A random alloy of Fe0.25Sn0.75Pt3 [Pm-3m] was studied in r2SCAN, where its mixing energy equals 9.2 meV/atom, its interaction parameter equals 0.197 eV per shared site, its density equals 17.96 g/cm³ and its volume above Vegard's law equals 0.2 %. the γ-MnP$_{4}$ (010) surface (outermost layer 2 P, subsurface P, from the bulk band edges) was studied in HSE06, where its ionization potential equals 5.68 eV.